Calculations on a neutral missing P atom in sodium gold copper phosphide Na₄AuCuP₂ in C2/m (32-atom cell) with DFT (PBE) (remark: doubtful) yield a total magnetization of the cell of 0.486 Bohr magnetons and a maximum spin magnetic moment on a single atom of 0.011 Bohr magnetons. Calculations on In substituting for Si in GeSi2O6 in C2 (1 in 8) with r2SCAN meta-GGA yield a total magnetization of the cell of 1 Bohr magnetons and a maximum spin magnetic moment on a single atom of 0.169 Bohr magnetons. With DFT (PBE), we obtain for a N-on-O substitution (site 1 of 2) in HfZrSi₂O₈ in I4̄m2 (4.17% N) a total magnetization of the cell of 1 Bohr magnetons. Calculations on a Sb-on-Ti substitution in TiSe₂O₆ in P2₁/c (1 in 4) with DFT (PBE) yield a total magnetization of the cell of 1 Bohr magnetons and a maximum spin magnetic moment on a single atom of 0.137 Bohr magnetons. Calculations on Si substituting for Al in InAlP2 in P3m1 (1 in 9) with DFT-LDA (remark: doubtful) yield a total magnetization of the cell of 0.002 Bohr magnetons and a maximum spin magnetic moment on a single atom of 0.000 Bohr magnetons. With RPBE, we obtain for an O-on-F substitution in rubidium potassium vanadium fluoride Rb₂KVF₆ in Fm3̄m (8.33% O) a total magnetization of the cell of 3 Bohr magnetons and a maximum spin magnetic moment on a single atom of 1.295 Bohr magnetons. With PBE+D3(BJ), we obtain for a Si-on-Al substitution (site 3 of 4) in Al₄TeSeS₂ in P3m1 (1 in 16) (remark: doubtful) a total magnetization of the cell of 0.123 Bohr magnetons and a maximum spin magnetic moment on a single atom of 0.015 Bohr magnetons. Calculations on a neutral missing N atom (site 1 of 2) in β-silicon nitride (28-atom cell) with DFT (PBE) (remark: doubtful) yield a total magnetization of the cell of 0.499 Bohr magnetons and a maximum spin magnetic moment on a single atom of 0.067 Bohr magnetons.